DFT results

monoclinic C$_2$H$_4$N$_2$S$_2$ (space group P2$_1$/c)
functional: PET-OMat-S+D3(BJ) (machine-learned potential)
remark: without LO-TO splitting
ω$_{max}$(Γ): 3064 cm-1

FePd2Ni (space group P2/m)
functional: PBEsol+DMFT
max. long-lived d moment (PM state): 2.841 μ_B
highest instantaneous on-site magnetic moment of the d electrons: 2.969 μ_B

CuAlS2 (space group R-3m)
functional: DFT (PBEsol)
conduction-band effective mass: 0.38 m_0
expt.: CuAlS2 (I-42d): electron mass 0.12 m_e (single crystal, exciton reflectivity analysis)

tetragonal CaCoNiGe$_2$ (space group I$\bar{4}$m2)
functional: PBEsol+SOC
magnetic moment per atom: 0.14 μB per atom

trigonal RhSn$_4$ (space group P3$_1$21), -1% (11$\bar{2}$0) biaxial strain
functional: r2SCAN meta-GGA
strain perpendicular to the (11$\bar{2}$0) plane: 0.871 %

rhombohedral ThBi (space group R$\bar{3}$m), +2% strain along [0001], no Poisson relaxation
functional: DFT (PBEsol)
density of states N(E) averaged over approximately E$_F$ ± 0.2 eV: 1.045 states/eV per atom
average Fermi velocity: 5.651 10⁵ m/s
σ$_{uniaxial}$ (tensile > 0): 2.427 GPa

tetragonal URuSb$_2$ (space group P4/nmm)
functional: HSE06 hybrid DFT
remark: doubtful
atomic volume: 22.4 Å^3/atom

cubic CuAg$_7$ (space group Fm$\bar{3}$m), +2% (100) biaxial strain
functional: DFT (PBEsol)
calculated E$_{gap}$: 0.00 eV

trigonal ordered LuIn$_{0.5}$Ga$_{0.5}$CO (space group P3m1)
functional: r2SCAN meta-GGA
conduction-band effective mass: 0.29 m_0

tetragonal Ag$_8$Pb (space group I4/mmm)
functional: r2SCAN meta-GGA
C$_{44}$: 34.14 GPa
ν$_H$: 0.381
isotropic aggregate V$_P$: 3.348 km s⁻¹
S-wave velocity of the polycrystalline material: 1.470 km s⁻¹
Debye characteristic temperature from elastic data: 186.9 K

orthorhombic BiScO$_3$ (space group Pcca)
functional: MS1
enthalpy of formation: -2.35 eV per atom

Pt2NiAl3 (space group I-42d)
functional: r2SCAN meta-GGA
reflectivity at 589 nm: 61.83 %
real part of the complex refractive index at 589 nm: 2.643
k at 589 nm: 3.798
real part of the complex refractive index at 193 nm: 1.244
k at 193 nm: 1.892